Simulation summary

Al3 B1 P4 [P-4m2] | GFN1-xTB (tight binding) | volume 19.0 Å³/atom